Ni5Ga2Si in I4/mmm, neutral Si-on-Ni antisite (next to 8 Ni and 4 Si), 32-atom cell, from the pure elements | r2SCAN+rVV10 | E<sub>f</sub>: -0.26 eV
monoclinic Y4GaAsS2 in P2/m, monoclinic, neutral Ga-on-S antisite defect (Ga(S)) (site 1 of 2), 32-atom cell, chemical potentials of the pure elements | DFT (PBEsol) | E<sub>f</sub>: 3.76 eV
Hf<sub>4</sub>Zr<sub>3</sub>N<sub>8</sub> in C2/m, neutral vacant Zr site (site 1 of 2), 30-atom cell, μ<sub>i</sub> = μ<sub>i</sub>(pure element) | r2SCAN meta-GGA | E<sub>f</sub>: 4.05 eV
In<sub>3</sub>Ga<sub>4</sub>P<sub>6</sub>As in Cm, neutral vacant In site (site 3 of 3), 28-atom cell, μ<sub>i</sub> = μ<sub>i</sub>(pure element) | r2SCAN meta-GGA | E<sub>f</sub>: 4.42 eV